First-principles data

| formula | symmetry | theory | remark | result |
|---|---|---|---|---|
| triclinic C₅H₁₆N₂O₁₁S₂U | P-1 | r2SCAN+rVV10 | - | elastic constant (C24) -2.9 GPa; elastic constant (C25) -5.7 GPa; elastic constant (C26) -1.4 GPa; elastic constant (C34) -14.3 GPa; elastic constant (C35) -5.6 GPa; elastic constant (C36) 1.1 GPa |
| monoclinic RbCe(SO₄)₂·H₂O | P2₁/c | r2SCAN+U | - | bulk over shear modulus 1.81; longitudinal sound speed 4.05 km/s; transverse sound speed 2.29 km/s; mean sound speed 2.54 km/s; Debye temperature 318 K; minimum lattice thermal conductivity 0.84 W/(m K) |
| orthorhombic TiCuZnGa | Pmmm | r²SCAN | - | interband ε2 (3 eV) 12; interband ε2 (5 eV) 13 |
| hexagonal Pt₂InSn₂ | P6₃/mmc | r²SCAN | - | elastic constant (C11) 157 GPa; elastic constant (C12) 103 GPa; elastic constant (C13) 91.3 GPa; elastic constant (C33) 183 GPa; elastic constant (C44) 52.1 GPa |
| hexagonal Ca₃PtAl₃Sn₂ | P-62m | r²SCAN | - | permittivity at 633 nm (ε1) 4.5; permittivity at 633 nm (ε2) 25 |
| hexagonal K₂Se₂ (potassium diselenide) | P-62m | HSE | - | calculated least direct gap 2.23 eV; calculated band gap with spin-orbit coupling 1.55 eV; calculated least direct gap with spin-orbit coupling 2.12 eV |
| tetragonal NbCo₅Al₄ | P4/mmm | r²SCAN | - | bulk modulus 166 GPa |
| RuRh4Pd | P4/mmm | r²SCAN | - | energy of formation 0.1 eV/atom |
| cubic YScNiRh | F-43m | r²SCAN | - | unscreened plasma energy of free electrons 5.72 eV; lowest plasmon 11.94 eV; plasmonic quality −ε1/ε2 at 633 nm 0.22; sunlight absorbed by an opaque piece 41 %; daylight through a 10 nm film 45 %; mean interband ε2 from 800 to 2500 nm 23 |
| orthorhombic Zr₂Mo₃Si₄ | Pnma | r²SCAN | - | mean Bader basin volume (Zr) 13.8 Å³; mean Bader basin volume (Mo) 15.8 Å³; mean Bader basin volume (Si) 16.3 Å³ |
| orthorhombic Sr₃Pt₅Al₆ | Pmmn | r²SCAN | - | plasma frequency 3.66 eV; rms Fermi velocity 4.72 ×10⁵ m/s; resistivity times mean free path 19.0 ×10⁻¹⁶ Ω m²; lowest plasma frequency 1.90 eV; highest plasma frequency 4.88 eV; resistivity times mean free path along best axis 11.3 ×10⁻¹⁶ Ω m² |
| triclinic C₂₈H₂₈N₄O₂S₂ | P-1 | r2SCAN+rVV10 | - | volume 10 Å³/atom |
| hexagonal SrCaCu₄Al₂ | P-6m2 | r²SCAN | - | daylight through a 10 nm film 48 %; width of hyperbolic range 0.15 eV; mean interband ε2 from 800 to 2500 nm 13 |
| DyTeI | Pmmn | r2SCAN+rVV10 | 4f levels left out | energy above hull 4 meV/atom; density 6.12 g/cm³; formation energy with spin-orbit coupling -1.625 eV/atom |
| orthorhombic Mg₅RhCu | Cmcm | r²SCAN | - | permittivity at 633 nm (ε1) -9.5; permittivity at 633 nm (ε2) 14 |
| K3Hg4F12 | Im-3 | r²SCAN | - | mean Bader basin volume (K) 19.7 Å³; mean Bader basin volume (Hg) 17.7 Å³; mean Bader basin volume (F) 15.7 Å³ |
| hexagonal BiCu₂Te₂ | P6₃/mmc | r2SCAN+rVV10 | - | mean Bader charge (Bi) 0.53 e; mean Bader charge (Cu) 0.05 e; mean Bader charge (Te) -0.31 e |
| tetragonal Rb₄InBr₅ | I4 | r2SCAN+rVV10 | - | mean Bader basin volume (Rb) 29.5 Å³; mean Bader basin volume (In) 34.8 Å³; mean Bader basin volume (Br) 46.5 Å³ |
| cubic Rb₄Pa₃PuS₁₂ | Im-3m | HSE | HSE06 closes the semilocal gap, though in our runs on magnetic salts it nearly always widened so narrow a gap, so its electrons may have settled in another state | calculated band gap 0.0 eV |
| orthorhombic BaRhZn₃ | Imma | r²SCAN | - | mean Bader basin volume (Ba) 27.8 Å³; mean Bader basin volume (Rh) 23.9 Å³; mean Bader basin volume (Zn) 20.0 Å³ |
| ScPd4Ga2Al | R-3m | r²SCAN | - | unscreened plasma energy of free electrons 5.91 eV; least unscreened plasma energy over polarisations 5.41 eV; lowest plasmon 14.11 eV; plasmonic quality −ε1/ε2 at 633 nm 0.15; sunlight absorbed by an opaque piece 38 %; daylight through a 10 nm film 35 % |
| tetragonal Cs₃ZnH₅ | I4/mcm | r²SCAN | - | hole mass (in the ab plane) 0.94 m_e; hole mass (along c) 0.69 m_e |
| triclinic SrMn(PO₄)₂ | P-1 | HSE | - | sizes of the largest moments within atomic spheres (Mn) 2.65 μB |
| MgCr3Am4O12 | P-1 | r2SCAN+U | - | electrons per atom (filled shells, Cr 3d) 4.1; band centre from the Fermi level (filled shells, Cr 3d) -3.09 eV; electrons per atom (filled shells, Am 6d) 1.2; band centre from the Fermi level (filled shells, Am 6d) -4.57 eV; electrons per atom (filled shells, Am 5f) 6.2; band centre from the Fermi level (filled shells, Am 5f) -1.00 eV |
| PbCd2NpO6 | R3 | r2SCAN+U | - | mean Bader charge (Pb) 1.47 e; mean Bader charge (Cd) 1.32 e; mean Bader charge (Np) 2.80 e; mean Bader charge (O) -1.15 e |
| monoclinic Mn₂(SO₄)(OH)₂ | C2/c | HSE | - | sizes of the largest moments within atomic spheres (Mn) 4.22 μB |
| monoclinic FeUBr₆ | C2/m | r2SCAN+U+rVV10 | - | energy above hull 51 meV/atom; density 5.23 g/cm³; formation energy with spin-orbit coupling -1.269 eV/atom |
| monoclinic Ba₃Au₈Ga₃ | C2/m | r²SCAN | - | states at the Fermi level 0.49 per eV per atom |
| monoclinic Sc₄Mo₂Si₃C₃ | C2/c | r²SCAN | - | electrons per atom (filled shells, C 2p) 3.3; band centre from the Fermi level (filled shells, C 2p) -3.49 eV |
| orthorhombic Th₃In₅ | Cmcm | r²SCAN | - | states at the Fermi level per eV per atom of its element (Th 6d) 0.62; states at the Fermi level per eV per atom of its element (Th 5f) 0.21; states at the Fermi level per eV per atom of its element (In 5s) 0.023; states at the Fermi level per eV per atom of its element (In 5p) 0.22 |
| tetragonal SrRh₂Sn₂ | I4/mmm | r²SCAN | - | states at the Fermi level 0.33 per eV per atom |
| Tb2Rh3Sn5 | Cmc21 | r²SCAN | - | volume 21 Å³/atom |